Computed values

At the DFT-r2SCAN level, a Zn atom (bonded to 5 O; 3.26 Å from the defect) at an O vacancy holding one H (charge +1; as H on metal; the missing O was bonded to 1 In, 1 Ga and 2 Zn; nearest metals Ga at 2.0 Å, Zn at 2.2 Å, Zn at 2.4 Å, In at 3.0 Å and Ga at 3.1 Å) in InGaZnO4 in the amorphous state (remark: such values missed their lab check; a learned potential made the glass) shows a ⁶⁷Zn quadrupolar coupling constant C_Q of 16.1 MHz and an EFG asymmetry parameter η of 0.53.